Calculated properties

Within r2SCAN, the (010) surface of boron carbide (B4C) (Cm, #8) is found to have a γ_surf of 3.80 J m⁻².

TiV3O8 (titanium vanadium oxide) (P1, #1) was studied in Boltzmann equation in r2SCAN+U, where its off-diagonal share of the phonon thermal conductivity at 300 K in an r2SCAN+U BTE calculation equals 9.56 % and its mean relative phonon linewidth at 300 K (BTE, r2SCAN+U) equals 1.82 %.

Cs2ZnHfTe4 (cesium zinc hafnium telluride) (C2/c, #15) was studied in r2SCAN+rVV10, where its mean atomic volume equals 41.1 Å³ per atom.

Zr3Ni3InGeBi (Cm) (temperature: 300) was studied in Boltzmann equation in PET-MAD, on a structure that the potential relaxed and DFT didn't, where its coherence (tunnelling) conductivity normalised to total κL at 300 K (BTE, MLIP force constants) equals 2.12 %, its fraction of the scattering of heat-carrying phonons arising from four-phonon (4ph) processes at 300 K in a Boltzmann transport calculation with a machine learning interatomic potential (MLIP) equals 2.7 %, its phonon mean free path at 50% cumulative lattice thermal conductivity at 300 K (BTE, machine-learning potential) equals 51.8 nm, its κ_lat (a axis, 300 K, MLIP-BTE) equals 6.10 W m-1 K-1, its κ_lat along the b axis at 300 K from the phonon Boltzmann equation with a machine-learned potential equals 6.19 W m-1 K-1 and its lattice thermal conductivity κL in the c direction at 300 K from the phonon BTE with a machine learning interatomic potential equals 7.64 W m-1 K-1.

SrHfV2O8 (strontium hafnium vanadium oxide) (P21/c, #14) was studied in r2SCAN+U, where its calculated density equals 5.80 g/cc and its decomposition energy (negative if stable) equals 29 meV atom⁻¹.

Within TASK, Na2LiCa3Mg3Sb2AsTe3 (P31m, #157) is found to have a calculated offset of the lowest direct gap above the band gap from the TASK meta-GGA of 0.36 eV.

Within r2SCAN, BaLaY3Si3O13 (P-1) is found to have a B0 of 128 GPa.

ErWB4 (erbium tungsten boride) (Cmmm, #65) was studied in r2SCAN, where its B0 equals 234 GPa.